Calculated properties

Formula; Symmetry; Case; Method; Remark; Result
HfSiO4 (amorphous); -; reaction Si-O + NH3 → Si-NH2 + H-O of one molecule with one Si-O bond, at one 1.59 Å bond of the attacked SiO4 unit, selected for low transition-state energy, the leaving O bridging 1 Si and 1 Hf at an angle of 117°; PBE0-D3(BJ) on r²SCAN+rVV10 geometries; "not checked against measurements; a learned potential made the glass; other bonds change too; the search is unsure in glasses with a metal"; ΔE(free molecule + empty glass → pre-reaction complex) -1.78 eV
an isolated pair of neutral Os and Ir atoms; -; lowest electronic state found; scalar-relativistic r²SCAN; -; "ΔE from the lowest to the next-lowest electronic configuration found at R = 1.1 Å 0.06 eV; ΔE from the lowest to the next-lowest electronic configuration found at R = 1.2 Å 0.01 eV; ΔE from the lowest to the next-lowest electronic configuration found at R = 1.3 Å 0.24 eV; ΔE from the lowest to the next-lowest electronic configuration found at R = 1.4 Å 0.28 eV; ΔE from the lowest to the next-lowest electronic configuration found at R = 1.5 Å 0.27 eV; ΔE from the lowest to the next-lowest electronic configuration found at R = 1.6 Å 0.23 eV"
gas-phase RhH2Cl···AlH3 adduct formed prior to ligand exchange to RhH3 and AlH2Cl; -; singlet spin state; PW6B95-D3(BJ)//ωB97X-D3(BJ); not checked against measurements; enthalpy minus the summed enthalpies of the isolated reactants, all at 298 K -212.3 kJ/mol
wurtzite-phase Al0.67Sc0.33N(0001) layer between two molybdenum (110) contacts held at the same potential; -; 8 cation planes thick, ordered alloy with zigzag chains of the rarer cation, bcc Mo strained to fit the film, single domain, with In in place of all the outermost cations at its top interface, polarized toward the top interface, planes counted from the interface that the polarization points away from; r²SCAN+rVV10; "not checked against measurements; an interface reacted"; "out-of-plane polar offset Δz(cation–anion) at cation plane 7 0.50 Å; out-of-plane polar offset Δz(cation–anion) at cation plane 8 0.09 Å"
Cl on O's site in amorphous InGaZnO4 of low density (5.53 g/cm³); -; at an O site originally bonded to In at 2.14 Å, In at 2.18 Å, In at 2.25 Å, In at 2.26 Å, Fermi level at the conduction band minimum, against ½Cl2 and ½O2; DD-PBE0; "a learned potential made the glass; not checked against measurements; one site in one model"; formation energy in charge state +1 0.96 eV
AlN; -; silicon–zirconium complex (Si_Al–Zr_Al), charge 0, spin 1, about C1 symmetry, nucleus: Al with 4 N at 1.84 to 1.90 Å, 3.22 Å from the atom with the most spin; r²SCAN on HSE06 geometries; -; "aluminum-27 nuclear quadrupole coupling eQV_zz/h -2.90 MHz; site spin magnetisation (Voronoi-cell integration) 0.014 electrons"
otherwise H-covered Si(001)-2×1; -; "band of the wag of GeH2 bonded to two Ge (mixed with the bend of SiH bonded to Ge and two Si; one mode per cell) at the reacting site after the step Ge2H6(g) → Ge2H5* + H* (at the two atoms of one dimer (bare Si and bare Ge)), 2.4 nm² cell"; DFT-PBEsol; "not checked against measurements; the product may have lower forms; rough, from few k-points"; in-plane IR intensity per cell (x + y) 370 km/mol
the reaction cyclo[CCCH2CH2CCHCH2CH]* → cyclo[CCCH2CH2CCCH2CH]* + H* on Ir(100); -; -; harmonic transition-state theory on RPBE//rev-vdW-DF2; -; "log10 of the forward rate constant in s⁻¹ at 200 °C 11.7; log10 of the forward rate constant in s⁻¹ at 300 °C 11.9; log10 of the forward rate constant in s⁻¹ at 400 °C 12.1; log10 of the reverse reaction rate per site in s⁻¹ at unit coverages and 300 °C 6.5"
amorphous In-Ga-Zn-O (In:Ga:Zn = 2:1:1); -; "O atom (bonded to 1 In, 2 Ga and 1 Zn; 2.78 Å from the defect) at an O vacancy (charge +2; the missing O was bonded to 2 In and 1 Ga; nearest metals In at 2.0 Å, In at 2.3 Å, Ga at 2.5 Å, In at 3.1 Å and In at 3.4 Å)"; DFT-r2SCAN; "not checked against measurements; a learned potential made the glass; includes a lasting rearrangement of the glass; without the cell's charged background, about 0.2 eV higher per unit of positive charge; with the core hole its sign may differ"; "initial-state ΔBE(O 1s) vs. the O mean in the defect-free film 0.68 eV; initial-state O 1s core-level binding energy shift relative to the same atom in the defect-free structure 0.06 eV"
α-cristobalite SiO2(101) with a single-silanol surface concentration of 4.9 × 10¹⁴ cm⁻²; -; "reaction O-WF5* + glycol → O-WF4(OCH2CH2OH)* + HF (co-reactant's ligand exchange; following O-H* + WF6 → O-WF5* + HF; the grafted W is bonded to one O of the surface), 1.63 nm² supercell"; HSE06-D3(BJ)//r²SCAN+rVV10 with a ωB97M-V cluster correction; r2SCAN+rVV10 missed its lab check on barriers; "forward barrier from the adsorbed state 0.92 eV; ETS relative to the separated reactants -0.15 eV; reverse activation energy relative to the adsorbed products 0.84 eV"
a Ge dangling bond (backed by three Si) with added Cl near the interface of SiO2 on relaxed Si0.75Ge0.25(001); -; 0.6 Å into the Si0.75Ge0.25 from interface 2; DFT-HSE06; "one site in one model; the site was built around H, so may be tight; a lower structure may be missing; not checked against measurements"; "final-minus-initial energy of the passivation reaction, exchanging atoms with molecular Cl2, at EF = Ev + Eg/2 of Si0.75Ge0.25 -1.59 eV; passivation reaction energy (negative if exothermic) from HCl, releasing 1/2 H2, Fermi level at mid-gap of Si0.75Ge0.25 -0.61 eV"
O vacancy near the Al2O3/In-terminated InAs(001) interface; -; 3.2 Å into the amorphous Al2O3 from interface 2, the lower cation-terminated (001) face of InAs against Al2O3, at a site bonded to 3 Al; DFT-HSE06; one site in one model; "spin-only total magnetic moment of the supercell, charge state +1 1 μ_B; d_min(Al–Al) across the vacancy, q = +1 2.96 Å; highest Hirshfeld atomic spin density, on Al, q = +1 0.35 μ_B"
monoclinic HfO2; No. 14; scandium–tantalum complex (Sc_Hf–Ta_Hf), lowest-energy configuration for each charge state; DD-r²SCAN; not checked against measurements; "relaxation volume of the defect with charge 0 -3.8 Å^3; formation energy sensitivity to equibiaxial tensile strain in the (001) plane for the defect with charge 0, ∂E_form/∂ε 71 meV/%; strain derivative of the defect formation energy under uniaxial tension along [100], charge state 0 20 meV/%"
a-AlF3; -; ligand transfer F* + AlH(CH3)2 → H* + AlF(CH3)2, which hands H to a top Al atom (originally bonded to 5 F), 1.39 nm² surface cell; ωB97M-V//r²SCAN+rVV10; "not checked against measurements; one site of one small amorphous model"; "lowest bound-state energy found, referenced to the separated reactants -2.19 eV; ΔE (most strongly bound state found → separated products) 2.01 eV"
the gas-phase dissociative electron attachment e⁻ + Ti(MeCp)H3 → Ti(MeCp)H2 + H⁻; -; -; CCSD(T)//ωB97X-D3(BJ); "not checked against measurements; some of this molecule's thresholds have a large triples correction"; thermodynamic energy threshold E_thr at 0 K 1.79 eV
monoclinic HfO2(001) between Ti3AlC(001) electrodes; -; "O atom (bonded to 1 Al at 1.82 Å and 2 Hf at 2.06 to 2.10 Å; bonded to the added Al; 1.8 Å into the monoclinic HfO2(001) from the electrode's outer plane) at Al on Ti's site (in the electrode's outer plane) in a stack"; PBEsol ΔSCF on r²SCAN geometries; "atoms' shifts narrowly missed their lab check; one small model of the interface; the stack's own moments are left out"; "O 1s core-level shift relative to the same atom in the defect-free structure 0.10 eV; contribution of initial-state effects to the oxygen 1s XPS shift compared with the same atom without the defect -0.06 eV; final-state relaxation contribution to the O 1s BE shift vs. the same atom with no defect 0.16 eV"
HCHO* → CH2* + O* on Ru(0001) with 1.3 2,3-dimethylbutadiene molecules per nm² preadsorbed; -; 1.59 nm² cell, dmbd: 2,3-dimethylbutadiene; harmonic transition-state theory on r²SCAN+rVV10//rev-vdW-DF2; "the same calculation in rev-vdW-DF2 missed its lab check on clean surfaces' barriers; any barrier to entering the layer is left out"; log10 of the reactive sticking probability at 300 °C, assuming no blocking by the layer 0.0
gaseous Hf(NMe2)3(SMe); -; name: tris(dimethylamido)(methanethiolato)hafnium; G0W0@ωB97X-D3(BJ)//ωB97X-D3(BJ); not checked against measurements; "EB of occupied level 7 (numbered from the HOMO, degenerate levels grouped) 13.0 eV; EB of occupied level 8 (numbered from the HOMO, degenerate levels grouped) 13.8 eV; EB of occupied level 9 (numbered from the HOMO, degenerate levels grouped) 14.4 eV; EB of occupied level 10 (numbered from the HOMO, degenerate levels grouped) 15.0 eV; EB of occupied level 11 (numbered from the HOMO, degenerate levels grouped) 15.5 eV; EB of occupied level 12 (numbered from the HOMO, degenerate levels grouped) 16.0 eV"
an extra B atom in amorphous W64B20N16; -; relaxed from the largest voids, mean over sites; RPBE on r²SCAN geometries; "not checked against measurements; a learned potential made the glass; the glass settled further at some sites"; heat of solution relative to bulk B -0.24 eV
Os2Al3; No. 139; isolated 3.09 nm thick (101) slab, 51 atomic layers, symmetric Al termination, as-cut d12 = 0.59 Å to the subsurface Al layer; RPBE on rescaled r²SCAN geometries; this method missed its lab check on elements' work functions; WF 3.86 eV
amorphous In-Ga-O with In:Ga = 1:5; -; "O atom (neighbours Ga at 1.84 Å (which has 4 O), Ga at 1.93 Å (6 O), Ga at 1.93 Å (5 O); 3.26 Å from the defect) at an O vacancy (charge 0; the missing O was bonded to 1 In and 3 Ga; nearest metals Ga at 1.3 Å, In at 2.2 Å, Ga at 2.4 Å, Ga at 3.0 Å and In at 3.5 Å)"; r²SCAN with a full core hole; "such values missed their lab check; a learned potential made the glass"; "O K-edge onset energy relative to that of the same atom in the defect-free cell -0.31 eV; defect-induced shift of the same atom's O K-edge absorption centroid 0.43 eV"
zinc-blende ZnS; No. 216; sulfur monovacancy, overall spin moment 0 μB when the defect charge is +2, 1 μB when it is +1; DD-r²SCAN; "one charge is never the lowest (negative U); from an extrapolated curve; such barriers missed their lab check, and real ones can be far lower"; classical barrier for electron capture at charge state +2 (configuration-coordinate diagram) 0.16 eV
otherwise Cl-covered Ge(001)-2×1; -; band of the bend of GeH bonded to three Ge (2 modes per cell) at the reacting site after the step SiH4(g) → SiH3* + H* (at the two atoms of one dimer (bare Ge and bare Ge)), 2.6 nm² cell; r²SCAN+rVV10; the product may have lower forms; "lowest harmonic frequency in the band 545 cm-1; harmonic wave number of the uppermost mode in the band 553 cm-1"
PhNH2 on bare GaP(110); -; intact molecule, surface coverage 0.80 nm^-2; r²SCAN+rVV10; -; "net atoms-in-molecules (Bader) charge on the adsorbate 0.09 e; adsorption-induced vacuum level shift -0.71 eV"
amorphous In-Ga-Zn-O (In:Ga:Zn = 1:1:4); -; "O atom (bonded to 2 Ga and 2 Zn; 3.69 Å from the defect) at an O vacancy (charge 0; the missing O was bonded to 4 Zn; nearest metals Zn at 1.6 Å, Zn at 1.7 Å, Zn at 1.8 Å, Zn at 1.8 Å and Ga at 3.5 Å)"; HSE06 on r²SCAN geometries; "such values missed their lab check; a learned potential made the glass"; ¹⁷O NMR quadrupolar coupling parameter C_Q 1.85 MHz
WN; No. 221; Hf_i migration; DFT-r2SCAN; -; "Bader charge on Hf in the most stable configuration 2.10 e; μ(Hf) in the lowest-energy state 0 μ_B; relaxation volume Ω_rel of the lowest-energy state 11.9 Å^3; minimum Hf-N distance in the ground state 2.14 Å"
elementary step SiH3N(CH3)2* → N(CH3)2* + SiH3* on CoSi(100) (Co/Si termination) precovered with 2.6 acetylacetonate per nm²; -; 1.56 nm² cell, acac: acetylacetonate; harmonic transition-state theory on RPBE//rev-vdW-DF2; "it may split as it lands; only an estimate, as no saddle converged; may be too fast, as any rise to the separated fragments isn't counted; the reactant is unbound in this method, so this means little"; "log10 of the forward rate constant in s⁻¹ at 200 °C -7.1; log10 of the forward rate constant in s⁻¹ at 300 °C -4.1; log10 of the forward rate constant in s⁻¹ at 400 °C -2.1"
amorphous In-Zn-O with In:Zn = 1:5; -; "Zn atom (bonded to 4 O; 3.81 Å from the defect) at interstitial H (charge -1; as H on metal; nearest metals Zn at 1.7 Å, Zn at 1.8 Å, Zn at 2.2 Å, Zn at 2.7 Å and Zn at 2.7 Å)"; HSE06 on r²SCAN geometries; "such values missed their lab check; a learned potential made the glass; usually not the lowest form at this charge"; ⁶⁷Zn C_Q 17.6 MHz
gas-phase protolysis Ni(dmap)2 + CH3OH → Ni(CH3O)(dmap) + Hdmap; -; Hdmap: 1-dimethylamino-2-propanol, dmap: 1-dimethylamino-2-propoxide; PBE0-D3(BJ)//ωB97X-D3(BJ); the same calculation in ωB97M-V missed its lab check on transition metals' reaction enthalpies; 298 K reaction enthalpy 75.2 kJ/mol
amorphous Ga-Zn-O with Ga:Zn = 1:2; -; "O atom (bonded to 2 Ga and 1 Zn; 3.58 Å from the defect) at interstitial H (charge +1; as a hydroxyl; nearest metals Zn at 2.3 Å, Zn at 2.4 Å, Ga at 2.6 Å, Zn at 2.7 Å and Zn at 3.1 Å)"; DFT-r2SCAN; "not checked against measurements; a learned potential made the glass; includes a lasting rearrangement of the glass; without the cell's charged background, about 0.2 eV higher per unit of positive charge; with the core hole its sign may differ"; "initial-state ΔBE(O 1s) vs. the O mean in the defect-free film 0.10 eV; initial-state O 1s core-level binding energy shift relative to the same atom in the defect-free structure 0.11 eV"
Al2O3/Si(001); -; "O atom (bonded to 3 Al at 1.77 to 1.97 Å; 2.3 Å from the defect's centre; 5.2 Å into the amorphous Al2O3 from the interface) at an O vacancy (charge +2; 6.7 Å into the amorphous Al2O3 from the interface) in a stack"; DFT-HSE06; "one small model of the interface; includes a wider rearrangement of the stack; atoms move off their sites"; oxygen partial atomic charge (IAO scheme, ground state) -0.90 e
one calcium atom on an unsupported InSe monolayer with one selenium vacancy on the upper side; -; -; rev-vdW-DF2 on r²SCAN+rVV10 geometries; the same calculation in r2SCAN+rVV10 missed its lab check; "relative energy of the permeation transition state (reference: isolated atom) -1.34 eV; transition-state energy for passing through the sheet, relative to an adatom on the pristine sheet 0.31 eV"